Crystal; Case; Functional; Remark; Result
2H-aluminum nitride; Y–Ti complex (Y_Al–Ti_Al), charge 0, spin 1/2, about Cs symmetry, nucleus: Al with 4 N at 1.87 to 1.90 Å, 3.17 Å from the atom with the most spin, mean of 2 alike; PBEsol on HSE06 geometries; the isotropic part lacks core polarization; "isotropic ²⁷Al hyperfine coupling a 17.1 MHz; axial ²⁷Al hyperfine coupling b (A∥ = a + 2b) 1.15 MHz"
Ge(111) with a monolayer of H (one on each outermost Ge atom); etch step (*Ge)Si(OH)3 + HF(g) → *GeH + SiF(OH)3(g) (HF breaking the last Si-Ge back bond), 1.25 nm² cell; rev-vdW-DF2//r²SCAN+rVV10; not checked against measurements; "adsorption energy before reaction (negative if bound) -0.50 eV; reaction energy (from the separated reactants to the separated products) -0.97 eV; reaction energy (from the separated reactants to the adsorbed products, before desorption) -1.19 eV; desorption energy of the gaseous product 0.23 eV"